Calculated properties

Within a mean-field microkinetic model on r2SCAN+rVV10//rev-vdW-DF2 (worse than guessing on published processes), thermal ALD of Mo5Si3 on Si-terminated Mo5Si3(110) from MoCl4, then Si3H8 (doses: 10 Pa for 2 s then 100 Pa for 10 s, with 5 s purges) (remark: this model missed its lab check; some by-products' volatility is assumed; self-limited growth, off the film's composition; the outcome rests on a by-product's vapour pressure, which is very unsure) is found to have a net Mo gain per ALD cycle at a substrate temperature of 400 °C of 1.5 atoms/nm² and a net Si gain per ALD cycle at a substrate temperature of 400 °C of 3.0 atoms/nm².

Within a mean-field microkinetic model on rev-vdW-DF2 (worse than guessing on published processes), thermal (non-plasma) ALD of MoSi2 on the Mo/Si-terminated tetragonal MoSi2(110) surface, Mo(CO)6 first, then SiCl4, then H2 (doses: 10 Pa for 2 s then 100 Pa for 10 s then 100 Pa for 10 s, with 5 s purges) (remark: this model missed its lab check; growth from the precursor alone may be false; the model has no sink for the precursor's carbon, so any that stays limits growth; unlimited, CVD-like growth from an endless supply of gas, off the film's composition, with solid C favoured) is found to have a net Mo gain per ALD cycle at a substrate temperature of 300 °C of 2.0 atoms/nm² and a net Si gain per ALD cycle at a substrate temperature of 300 °C of 1.1 atoms/nm².

the Mo(CO)6/O3 thermal ALD process for Mo on Mo(111) (doses: 10 Pa for 2 s then 100 Pa for 10 s, with 5 s purges) was studied in a mean-field microkinetic model on RPBE//rev-vdW-DF2 (worse than guessing on published processes) (remark: this model missed its lab check; the model has no sink for the precursor's carbon, so any that stays limits growth; saturation is unsure, as dense layers rebuild the surface; unlimited, CVD-like growth from an endless supply of gas, with solid Mo2C favoured; the outcome rests on a by-product's vapour pressure, which is very unsure), where its net Mo gain per ALD cycle at a substrate temperature of 300 °C equals 6400 atoms/nm².